Crystal  System  Functional  Remark  Stable charge across the gap of monolayer MoS2 [e]
(V_O + 2F) defect near the interface of amorphous SiO2 with a MoS2 monolayer  in the amorphous SiO2, 1.8 Å away from interface 1  HISS  one site in one model; shallow levels aren't counted  0.00
an O vacancy near the interface of amorphous Al2O3 on monolayer MoS2  5.2 Å into the amorphous Al2O3 from interface 1, at a site bonded to 3 Al  HISS  one site in one model; shallow levels aren't counted; a lower structure may be missing  2
interstitial H near the interface of amorphous HfO2 on monolayer MoS2  0.5 Å into the amorphous HfO2 from interface 2, bonded to 1 O at charge +1, bonded to 1 Hf at charge -1  r²SCAN+rVV10  one site in one model; shallow levels aren't counted  1